Simulation summary

Q: What does HSE06 + SOC give for holes in Al5P3Se3 (Pmm2)?
A: The Seebeck coefficient at 600 K and a carrier concentration of 1e+18 cm⁻³ is 619 μV K⁻¹, the Seebeck coefficient at 600 K and a carrier concentration of 1e+19 cm⁻³ is 421 μV K⁻¹, the Seebeck coefficient at 600 K and a carrier concentration of 1e+20 cm⁻³ is 225 μV K⁻¹ and the Seebeck coefficient at 600 K and a carrier concentration of 1e+21 cm⁻³ is 54 μV K⁻¹.

Task: estimate the DFT-r2SCAN result for ScNb2O6 (P21/c).
Answer: V/N 11.9 Å³/atom

Task: estimate the DFT-r2SCAN result for BaNd2MnS5 (I4/mcm) (remark: without LO-TO splitting).
Answer: highest Γ-point phonon frequency 388 1/cm

Q: What does HSE06 + SOC give for electrons in the conduction band of SrCa6O(PO4)4 (R-3m)?
A: The peak thermoelectric power factor per relaxation time at room temperature is 3.1 ×10¹⁰ W/(m K² s), the peak thermoelectric power factor per relaxation time at 600 K is 8.2 ×10¹⁰ W/(m K² s) and the peak thermoelectric power factor per relaxation time at 900 K is 14 ×10¹⁰ W/(m K² s).

Task: estimate the r²SCAN and HSE06 result for BaCu(PO4)F (P212121).
Answer: max. longitudinal piezo coefficient e 0.05 C m⁻², longitudinal d_max 0.3 pC/N, maximum shear piezoelectric response d_shear 3.4 pC/N, absolute value of the hydrostatic piezoelectric charge coefficient 0.0 pC/N, maximum longitudinal g coefficient 3.5 mV m/N and (k_t²)_max 0.0 %

Q: What does r²SCAN and r²SCAN+rVV10 give for Ga2AlTe3 (C2/m)?
A: The highest polar LO phonon frequency is 373 1/cm.

Task: estimate the r²SCAN + SOC result for electrons in the conduction band of KHSeO3 (potassium hydrogen selenite) (P-1).
Answer: peak thermoelectric power factor per relaxation time at room temperature 10 ×10¹⁰ W/(m K² s), peak thermoelectric power factor per relaxation time at 600 K 24 ×10¹⁰ W/(m K² s) and peak thermoelectric power factor per relaxation time at 900 K 34 ×10¹⁰ W/(m K² s)

Task: estimate the r²SCAN+rVV10 result for Sr2BiAlSe5 (Cmc21).
Answer: mean onsite force constant of the strontium atoms 63 N/m, mean onsite force constant of the bismuth atoms 106 N/m, mean onsite force constant of the aluminum atoms 162 N/m and mean onsite force constant of the selenium atoms 92 N/m